crystal  symmetry  functional  remark  magnetic moment per atom [μ_B/atom]
InN4TaZr  Imma, no. 74  DFT (r2SCAN)  -  0.0
Lu2O5V  Cmcm, no. 63  r2SCAN+U  -  0.0
Co2HfSnO6  P-3m1  r2SCAN+U+rVV10  -  0.0
BaCuGe2Rh  I-4m2, no. 119  r2SCAN+rVV10  -  0.0
MnN5Y4  P-1, no. 2  DFT (r2SCAN)  -  0.0
NaNbO6Rh2  Pnma, no. 62  r2SCAN+rVV10  -  0.0
Ir3O5  Pm  DFT (r2SCAN)  the magnetic order is undecided  0.0
Rb3LiMn2InF11  P4/nmm  r2SCAN+U  the magnetic order is undecided  0.0
Bi2TaTi  P4/nmm, no. 129  r2SCAN+rVV10  -  0.0
C5HfW4  R3m, no. 160  DFT (r2SCAN)  -  0.0
Bi2IrO7  C2/m, no. 12  r2SCAN+rVV10  -  0.0
Sr3CoNbN4  Pnna  DFT (r2SCAN)  the magnetic order is undecided  0.0
Mo2O5P  I4_1/amd, no. 141  r2SCAN+U  -  0.0
BiMoO4  Cmcm, no. 63  r2SCAN+rVV10  -  0.0
CuO (cupric oxide)  Pbcm, no. 57  r2SCAN+U+rVV10  -  0.0
CsHgO3Te  R-3m, no. 166  DFT (r2SCAN)  -  0.0
Fe2HKO12Ti4  C2/m, no. 12  r2SCAN+U  -  0.0
C2TaV2  I4/mmm, no. 139  DFT (r2SCAN)  -  0.0
Ni5O8  R-3m, no. 166  r2SCAN+U  -  0.0
BaZrSnO5  Pnma  DFT (r2SCAN)  -  0.0
O7Te3Tl2  P-1, no. 2  r2SCAN+rVV10  -  0.0
N4SiWZn  P4_122, no. 91  DFT (r2SCAN)  -  0.0
Ga2IrO6  C2  hybrid DFT (HSE06)  -  0.0
Cu5FTe2  P-1, no. 2  r2SCAN+rVV10  -  0.0
Be32Co5Fe10Sc  F-43m, no. 216  DFT (r2SCAN)  -  0.6
AlAs3V2  Amm2, no. 38  r2SCAN+rVV10  -  0.0
CoMg2Ni3  R-3m, no. 166  DFT (r2SCAN)  -  0.5
Al2MnNi2  I4mm, no. 107  DFT (r2SCAN)  the magnetic order is undecided  0.8
Nb2SiSn2Zr3  Ima2, no. 46  DFT (r2SCAN)  -  0.0
chalcopyrite copper aluminum diselenide  -  r2SCAN+rVV10  -  0.0
AgBaP  P6_3/mmc, no. 194  HSEsol  -  0.0
α-krypton difluoride  I4/mmm, no. 139  r2SCAN+rVV10  -  0.0